Computed values

compound, space group, system, functional, remark, result
fluorite-type PtIn2, -, "ruthenium atom occupying a platinum lattice site (Ru_{Pt}), 1 in every 8 substituted", TPSS, doubtful: it includes the strain energy of another functional's geometry, substitution energy 1.76 eV
Zr2CoNiSb2, "Fdd2, orthorhombic", "rhodium atom occupying a cobalt lattice site (Rh_{Co}), 1 in every 4 substituted", r²SCAN, -, substitution energy -0.91 eV
TlSnCl3 (thallium trichlorostannate), "R-3, rhombohedral", "gallium atom occupying a tin lattice site (Ga_{Sn}), 1 in every 6 substituted", SevenNet-l3i5 (machine-learned potential), doubtful: it includes the strain energy of another functional's geometry, substitution energy 0.33 eV
TiNb3B4, "Pmm2, orthorhombic", "carbon atom occupying a boron lattice site (C_{B}) (site 4 of 4), 1 in every 16 substituted", HSE, -, substitution energy 0.97 eV
Sr2Ti2As2OF2, I4/mmm, "Mn substituting for Ti, 25% Mn", r²SCAN, -, mean density of states in a window of roughly ±0.4 eV centred on E_F 0.255 states/eV per atom; DOS spin polarization near E_F -12.97 %; total spin magnetic moment of the cell 4.412 μB; largest local spin magnetic moment μ_spin 3.848 μB
Ti3WSi8, "C222, orthorhombic", "neutral titanium vacancy defect (v_{Ti}) (site 1 of 2), 24-atom supercell, elemental reference states", PET-OMat-S (machine-learned potential), -, formation energy E_f 3.76 eV
Nb5C4N, R-3m, -, GAM, -, mean density of states in a window of roughly ±0.4 eV centred on E_F 0.404 states/eV per atom
LaZnSn, "P63/mmc, hexagonal", "barium atom occupying a lanthanum lattice site (Ba_{La}) (site 1 of 2), 1 in every 12 substituted", HSE, -, substitution energy 0.65 eV